Calculated properties

crystal	symmetry	system	method	remark	result
Mo_i in amorphous Ta50Si20N30	-	initial guess: largest voids, structure relaxed, mean across sites	RPBE on r²SCAN geometries	not checked against measurements; a learned potential made the glass; the glass settled further at some sites	solution energy (against bulk Mo) 0.19 eV
acetylacetone (enol) adsorbed on Si(100)-(2×1), with one F on each dimer atom	-	molecular adsorption, coverage 0.85 nm⁻²	RPBE-D3//r²SCAN+rVV10	not checked against measurements	adsorption energy (negative if bound) -0.46 eV
InP (indium monophosphide)	-	vacancy on the In sublattice, charge -1, spin 1, about C2v symmetry, nucleus: In with 4 P at 2.51 to 2.59 Å, 4.91 Å from the atom with the most spin, mean of 2 alike	HSE06	a lower, rearranged state exists; the ground state is unsure; the isotropic part lacks core polarization	isotropic ¹¹⁵In hyperfine coupling a -11.6 MHz; axial ¹¹⁵In hyperfine coupling b (A∥ = a + 2b) -0.23 MHz
molybdenite (moly disulfide)	P6_3/mmc	H-Cl pair (H_i–Cl_S), 2H polytype, at the measured lattice, charge 0, atom: S with 3 Mo at 2.38 to 2.42 Å, 3.7 Å from the defect	HSE06 ΔSCF on r²SCAN geometries	such values missed their lab check, which had only other elements	core-level S 2p binding-energy shift (relative to the perfect crystal) -0.18 eV
Ta	Im-3m	Zr on Ta's site at the coherent twin boundary on (112), after sliding sideways from the ideal structure	r2SCAN	-	Bader charge of Zr (on the site nearest the fault plane) 0.96 e; distance from Zr to its nearest atom (on the site nearest the fault plane) 2.853 Å; Bader charge of Zr (far from the fault) 0.95 e; distance from Zr to its nearest atom (far from the fault) 2.916 Å; relaxation volume (far from the fault) 4.0 Å³
amorphous AlOF	-	ligand transfer F* + SiCl2(CH3)2 → Cl* + SiFCl(CH3)2, which hands Cl to a top Al atom (originally bonded to 4 F and 2 O), A = 1.39 nm² per surface cell	transition-state theory on ωB97M-V//r²SCAN+rVV10	r2SCAN+rVV10 missed its lab check on barriers; a higher saddle may lie on the way; one site of one small amorphous model; the barrier may be largely the molecule's release from another site; the starting site has a lower form	log10 of the rate constant of crossing the barrier in s⁻¹ (from the adsorbed state, 150 °C) -1.7; log10 of the rate constant of crossing the barrier in s⁻¹ (from the adsorbed state, 250 °C) 1.0; log10 of the rate constant of crossing the barrier in s⁻¹ (from the adsorbed state, 350 °C) 2.8
geminal-silanol-terminated α-quartz SiO2(0001) (9.7 OH nm⁻²)	-	etch step (*O)2SiF2 + H2S(g) → (*O)SiF2(SH) + *OH (H2S breaking the Si-O back bond), 1.44 nm² slab model	r²SCAN+rVV10	-	change in the cell's outward dipole (with the products adsorbed, from the surface before the step) -0.08 e Å
WSi2	I4/mmm	C11b structure, in shear on (110) along [1-11], other stresses relaxed	RPBE	the same calculation in r2SCAN missed its lab check	ideal shear strength (first peak of the true stress) 26.3 GPa
one tungsten atom on an unsupported 1T-HfSe2 monolayer with two selenium vacancies, one on each side, at the closest possible distance	-	saddle-point geometry for through-sheet diffusion	r²SCAN+rVV10	the spin state depends on the k-mesh	Hirshfeld moment of W 0.77 μB; net spin moment 2 μB
amorphous In-Zn-O with In:Zn = 1:2	-	Zn atom (bonded to 5 O; 3.62 Å from the defect) at an O vacancy holding two H (charge 0; as two H on metals; the missing O was bonded to 2 In and 2 Zn; nearest metals Zn at 1.9 Å, In at 2.1 Å, In at 2.2 Å, Zn at 3.0 Å and Zn at 3.3 Å)	LAK on r²SCAN geometries	such values missed their lab check; a learned potential made the glass	quadrupole coupling C_Q of ⁶⁷Zn 22.0 MHz
TaNI3(ads) on nitrogen-terminated ε-TaN(10-11)	-	-	r²SCAN+rVV10//rev-vdW-DF2	the same calculation in rev-vdW-DF2 missed its lab check; some starts fell apart, so it may be short-lived	formation energy (against Ta(s), HI(g), NH3(g) and H2(g)) -8.01 eV
amorphous Ta2O5 with 4.7 OH per nm²	-	reaction [C4H9O3P]H* + Hf(NMe2)4 → [C4H9O3P]Hf(NMe2)3* + HNMe2 (Hf(NMe2)4 = tetrakis(dimethylamido)hafnium) at a full inhibitor layer of butylphosphonic acid (bound by BuPO3H2 + OH* → PC4H10O3* + H2O; 4.7 per nm²), less one molecule per cell,, 1.27 nm² cell, gas at 10 Pa	transition-state theory on r²SCAN+rVV10	not checked against measurements; one patch of a glass that a learned potential made; the reference layer relaxed to a lower form; the slab has a lower form; with estimated vibrations	log10 of the prefactor of the reaction from the adsorbed state in s⁻¹ (250 °C) 10.7; log10 of the rate constant of the reaction from the adsorbed state in s⁻¹ (250 °C) 11.2; log10 of the reverse rate constant in s⁻¹ (250 °C) 2.9; Arrhenius activation energy of desorption of the gaseous product (250 °C) 0.52 eV; log10 of the prefactor of desorption of the gaseous product in s⁻¹ (250 °C) 16.1; log10 of the rate constant of desorption of the gaseous product in s⁻¹ (250 °C) 11.0
extra Ru atom in OSG (SiCOH) with a methyl group on every Si	-	defect charge +2, energetically preferred site of each cell, arithmetic mean over cells	r2SCAN	the glass is a bond-switching model	Bader charge of Ru 1.16 e; net spin moment 1.3 μB
(Ga, Sc)-codoped ZrO2 in the antipolar Pbca structure (6.25% and 6.25% cation substitution, respectively, with compensating vacancies at 3.12% of O sites)	-	σ = 0, single SQS configuration, Zr28Ga2Sc2O62	r²SCAN+rVV10	not checked against measurements	calculated band gap (counting any defect levels) 4.09 eV
C2H2* dissociation to 2 CH* on Ir(111) pre-covered with 23.3 B atoms/nm²	-	lateral cell area: 1.03 nm²	optB88-vdW//rev-vdW-DF2	not checked against measurements; the surface itself rearranges; the layer rearranges into a higher form than its reference, and a lower one may exist; the layer rearranges into a lower form than its reference; the search may have missed a lower arrangement of the layer	reaction energy (each species adsorbed separately) -1.43 eV
gaseous BaO⁻	-	doublet, anion of: barium monoxide	ωB97X-D3(BJ)	-	Hirshfeld charge on the Ba atom -0.21 e; Hirshfeld charge on the O atom -0.79 e; Hirshfeld spin population on the Ba atom 1.00; Hirshfeld spin population on the O atom 0.00
SiMe3(OEt) adsorbed on bare RuO2(110)	-	coverage 0.85 per nm², intact	r²SCAN+rVV10	the slab's magnetism is unchecked; the slab's magnetism is probably much exaggerated	shortest bond from adsorbate C to surface Ru 2.56 Å; shortest bond from adsorbate O to surface Ru 2.22 Å; shortest bond from adsorbate H to surface Ru 2.02 Å; largest change in Si-O bond length on adsorption 0.065 Å; largest change in C-O bond length on adsorption 0.047 Å; largest change in C-H bond length on adsorption 0.024 Å
[Ni(C2H4O7P2)(H2O)4]2− in water	-	octahedral, triplet, ligand bound by 2 phosphoryl O, protonated at alcohol O; ligand, in any protonation state: 1-hydroxyethane-1,1-diphosphonate	ωB97M-V/SMD//B3LYP-D4 with no outer waters	-	HOMO energy -9.057 eV; LUMO energy (may be a diffuse state) 0.748 eV; continuum solvation energy -997.8 kJ/mol; dipole moment (about the center of mass) 23.71 D
NiPdP	P-62m	r2SCAN structure	PBEsol	-	ballistic conductance per area (across the (0001) plane) 0.656 ×10¹⁵ S/m²; ballistic conductance per area (across the (10-10) plane) 0.607 ×10¹⁵ S/m²; ballistic conductance per area (across the (11-20) plane) 0.626 ×10¹⁵ S/m²; ballistic conductance per area (across the (10-11) plane) 0.624 ×10¹⁵ S/m²
GaP (gallium monophosphide)	F-43m	N substituting for P at the (110) antiphase boundary, after in-plane rigid-body translation from the ideal structure, charge state 0, relative to the same site in the bulk	PBEsol on rescaled r²SCAN geometries (VASP)	not checked against measurements; the reference site may not be converged	site energy (1.0 Å from the fault's middle, beside 1 P and 3 Ga) 0.225 eV; site energy (2.9 Å from the fault's middle, beside 4 Ga) -0.206 eV
a-Hf2Si2O5N2	-	reaction Hf-N + NH3 → Hf-NH2 + H-N of one molecule with one Hf-N bond, at one 2.06 Å bond picked for a low transition state, with the attacked Hf bonded to 3 O and 2 N, and the leaving N to 4 Hf at angles of 94°, 103° and 136° to the bond, with the molecule beside it, before it reacts	r²SCAN+rVV10	a learned potential made the glass	Bader charge of the attacked Hf 2.56 e; Bader charge of the leaving N -1.70 e; Bader charge of the molecule's N -1.32 e; Bader charge of the transferred H 0.44 e
aqueous cleavage of the Ge-Si bond of Ge(OSiH3)3-SiH3 (a cluster model of SiGe under its native oxide) by F⁻	-	plus 3 explicit H2O, etchant conc. 1 M, proceeding associatively	r²SCAN-D4/SMD//B3LYP-D4	this method missed its lab check; the change with temperature is unreliable; B3LYP-D4 and ωB97M-V disagree, so the saddle may be misplaced; ωB97M-V's barriers for Ge and SiGe are far above those from measured etch rates	log10 of the Eyring rate per bond in s⁻¹ (80 °C, 1 mol/L of etchant) -10.6
bare Mo(110)	-	C atom (bonded to H and 2 C, and to 2 Mo of the surface) of intact adsorbed PhSH, coverage 0.89 per nm²	PBEsol ΔSCF on r²SCAN+rVV10 geometries	not checked against measurements; at best metastable, as a reacted form is lower	core-level C 1s binding-energy shift (relative to C bonded to H and 2 C in gaseous PhSH, 1.39 and 1.40 Å from its heavy neighbours, after adding the adsorbate-free surface's work function) -0.83 eV
Gd,Nb-codoped polar orthorhombic ZrO2 (Pca2₁) with 12.5% Gd and 12.5% Nb on the cation sites	-	fully relaxed (zero stress), one Zr24Gd4Nb4O64 SQS realization, single ferroelectric domain, Voigt axes 1 ∥ long lattice vector and 3 ∥ P counted from fluorite	LDA	not checked against measurements	piezoelectric constant e33 -2.25 C/m²; piezoelectric constant e31 -1.59 C/m²; piezoelectric constant e32 -1.90 C/m²; piezoelectric constant e15 -0.22 C/m²; piezoelectric constant e24 0.91 C/m²
an isolated pair of neutral S and La atoms	-	lowest electronic state found, relative to the separate atoms	scalar-relativistic ωB97M-V	not checked against measurements	interaction energy (1.2 Å apart) 72.49 eV; interaction energy (1.3 Å apart) 47.28 eV; interaction energy (1.4 Å apart) 29.79 eV; interaction energy (1.5 Å apart) 17.85 eV; interaction energy (1.6 Å apart) 9.630 eV; interaction energy (1.8 Å apart) 0.216 eV
the gas-phase dissociation SnCl3(OiPr) → SnCl3 + OiPr	-	-	PBE0-D3(BJ)//ωB97X-D3(BJ)	not checked against measurements	bond dissociation energy at 0 K 2.96 eV
O-deficient, Er-doped monoclinic HfO2 (P21/c), 6.25% of cation sites holding Er and 1.56% of O sites empty for charge neutrality	-	epitaxial constraint: polar phase (111), biaxial strain +2%, orientation of lowest energy for this phase, 1 SQS, Hf30Er2O63	r²SCAN+rVV10	not checked against measurements	mean static permittivity (at fixed strain) 17.9; static permittivity normal to the film (at fixed strain, with its long axis at about 55° to the film's normal, its twofold axis at about 55° to the film's normal and the normal within its obtuse angle) 18.6; mean optical permittivity 4.64; lowest principal static permittivity (at fixed strain) 15.3; middle principal static permittivity (at fixed strain) 18.9; highest principal static permittivity (at fixed strain) 19.5
GaAs (gallium monoarsenide)	-	Sc substituting for Ga, N_defect = 1E+20 cm-3, zero defect charge	r²SCAN + T-matrix and Boltzmann transport	this method missed its lab check	lattice thermal conductivity at 200 K 36.0 W/(m K); lattice thermal conductivity at 400 K 20.2 W/(m K); lattice thermal conductivity at 600 K 14.0 W/(m K)
polar orthorhombic (Pca21) Hf0.5Zr0.5O2 with Gd on 6.25% of the cation sites and compensating vacancies on 1.56% of the O sites	-	(111) film at +3% biaxial strain, one quasi-random Hf15Zr15Gd2O63 cell	PBEsol	not checked against measurements	mean static permittivity (at fixed strain) 32.4; static permittivity normal to the film (at fixed strain) 30.9; mean optical permittivity 5.23; static permittivity along the long axis a (at fixed strain) 23.1; static permittivity along b (at fixed strain) 33.2; static permittivity along the polar axis c (at fixed strain) 40.7
exchange reaction SiH3N(CH3)2(g) + AlCl3(g) → SiH2ClN(CH3)2(g) + AlHCl2(g)	-	-	PBE0-D3(BJ)//ωB97X-D3(BJ)	not checked against measurements; the saddle lies below the separated products	activation enthalpy at 298 K (from separated reactants, singlet path) 7.5 kJ/mol
Si-for-Hf substitution in a metal-insulator-metal structure (W(001) electrodes, orthorhombic Hf0.5Zr0.5O2)	-	distance 1.0 Å to the electrode's outermost atomic plane, interface 1, bonds to 6 O, 7.5×10¹³ cm⁻²	LAK	one site in one model; the defect moves or rebonds away from this site	number of Bader electrons that the electrode gains from the defect -2.22; Bader charge of the Si atom -0.88 e
planar fault with fault vector ≈ [0.34 -0.32 0.29] obtained by relaxing the 1/2[1 -1 1](1 2 1) APB in CsCl-type IrAl	-	-	PBEsol + spin-orbit coupling + Landauer transport	the same calculation in r2SCAN missed its lab check on pure metals' clean boundaries; it slid to another displacement vector as it relaxed	specific resistance 6.99 fΩ m²; mean electron reflection probability 68.2 %; Landauer conductance per area 0.09762 ×10¹⁵ S/m²